[WC] KRbPd3Te4 (Fdd2) (remark: doubtful: it includes the strain energy of another functional's geometry): ΔH_mix relative to Rb2Pd3Te4 (Fddd) and K2Pd3Te4 (Fddd) = 1.360 meV per atom